Simulation summary

Calculations on BiTaO4 (bismuth tantalate) (space group Cm) with HSE06 yield an E_f of -2.19 eV/atom.

With HSE06, we obtain for BaAuNiGa (space group R3m) an E_f of -0.35 eV/atom.

With AM05, we obtain for ordered Si0.5Ge0.125Sn0.375 (space group P2) an E_f of 0.14 eV/atom.

Calculations on HfTiTaN3 (space group I4mm) with r2SCAN yield an E_f of -1.62 eV/atom.

Calculations on TiIr2Ga (space group Fm-3m) with r2SCAN yield an E_f of -0.75 eV/atom.

With r2SCAN+SOC, we obtain for K2PbBiSb (space group Ima2) an E_f of -0.36 eV/atom.

Calculations on K2AgSbO4 (space group I-4) with r2SCAN+D3(BJ) yield an E_f of -1.38 eV/atom.

Calculations on Ba3FeNb2O9 (space group P-3m1) with PBEsol yield an E_f of -2.77 eV/atom.

Calculations on MgGa2Te3Se (space group P1) with PBEsol yield an E_f of -0.51 eV/atom.

Calculations on Zr2S2SeTe (space group P3m1) with LAK (remark: doubtful: it includes the strain energy of another functional's geometry) yield an E_f of -1.51 eV/atom.

Calculations on La2FeMo3C4 (space group C222) with MACE-MPA-0 (machine-learned potential) yield an E_f of 0.01 eV/atom.

With AM05, we obtain for SnTaGe2 (space group Pmc21) an E_f of 0.27 eV/atom.